Calculations on Ir2Am2SrBa3O12 (P-4) with DFT-r2SCAN yield a ρλ along the worst axis of 75.4 ×10⁻¹⁶ Ω m² and a spin polarization P of the electric current of 100 %.